crystal; symmetry; method; result
Pd8 Se1 Si2; C2/m, No. 12; DFT (r2SCAN); "avg. Bader vol. (Pd) 16.0 Å3; avg. Bader vol. (Si) 9.6 Å3; avg. Bader vol. (Se) 17.6 Å3"
Hg2 Se4 Sn1; I-4, No. 82; r²SCAN+rVV10; "avg. Bader vol. (Hg) 26.4 Å3; avg. Bader vol. (Sn) 21.3 Å3; avg. Bader vol. (Se) 30.7 Å3"
CaFe3O5; Cmcm; r²SCAN+U; "avg. Bader vol. (Ca) 10.9 Å3; avg. Bader vol. (Fe) 8.2 Å3; avg. Bader vol. (O) 12.2 Å3"
N1 Ti6; P-31m, No. 162; DFT (r2SCAN); "avg. Bader vol. (Ti) 16.0 Å3; avg. Bader vol. (N) 11.4 Å3"
ordered Pd3In0.5Al0.5; P4/mmm, No. 123; DFT (r2SCAN); "avg. Bader vol. (Pd) 16.7 Å3; avg. Bader vol. (In) 14.6 Å3; avg. Bader vol. (Al) 7.2 Å3"
Ti6 W1 Zn5; Cmmm, No. 65; DFT (r2SCAN); "avg. Bader vol. (Ti) 11.5 Å3; avg. Bader vol. (W) 24.3 Å3; avg. Bader vol. (Zn) 18.4 Å3"
ScZr2Pd; I4/mmm; DFT (r2SCAN); "avg. Bader vol. (Sc) 12.2 Å3; avg. Bader vol. (Zr) 22.5 Å3; avg. Bader vol. (Pd) 25.3 Å3"
Cu1 O7 P2 Pd1; C2/c, No. 15; r²SCAN+U; "avg. Bader vol. (Cu) 10.7 Å3; avg. Bader vol. (Pd) 17.9 Å3; avg. Bader vol. (P) 2.8 Å3; avg. Bader vol. (O) 14.3 Å3"